Calculated properties

r²SCAN+rVV10//rev-vdW-DF2 gives the elementary step Ru(C2H5)(CO)2* + * → Ru(CO)2* + C2H5* on Ru(10-15) (remark: the same calculation in rev-vdW-DF2 missed its lab check) an activation barrier relative to the adsorbed reactant of 0.28 eV. RPBE//rev-vdW-DF2 predicts that the F-transfer step from adsorbed SiH2F2 to the Mo(110) surface, SiH2F2* → SiH2F* + F* (remark: it probably has a faster way to split) has an activation barrier relative to the adsorbed reactant of 0.50 eV and an ETS relative to the gas-phase reactant of -0.93 eV.